{"formula": "trigonal TaWSe4", "sg": "P-3m1, no. 164", "xc": "r²SCAN+rVV10", "density of states within about 0.4 eV of the Fermi level [states/eV per atom]": 0.338}
{"formula": "monoclinic Sn4S3Se2Te3", "sg": "Pm, no. 6", "xc": "vdW-DF2", "density of states within about 0.4 eV of the Fermi level [states/eV per atom]": 0.308}
{"formula": "4Hb-tantalum diselenide", "sg": "P63/mmc, no. 194", "case": "(0001) in-plane biaxial strain of -3.6%", "xc": "DFT-LDA", "density of states within about 0.4 eV of the Fermi level [states/eV per atom]": 0.496, "energy relative to the unstrained cell [meV/atom]": 37.36, "mean in-plane stress, positive in tension [GPa]": -8.753}
{"formula": "trigonal Hf5NbN6", "sg": "P-3m1, no. 164", "xc": "DFT (PBE)", "density of states within about 0.4 eV of the Fermi level [states/eV per atom]": 0.327}